DFT results

HSE06 ΔSCF on r2SCAN geometries predicts that substitutional rhenium (Re_Ge) in germanium (at the measured lattice, charge -1, atom: Ge with 1 Re at 2.39 Å and 3 Ge at 2.46 Å, 2.4 Å from the defect) (remark: such values missed their lab check; one k-point can split like atoms by about 0.3 eV) has a Ge 2p core-level shift relative to the perfect crystal of -0.75 eV.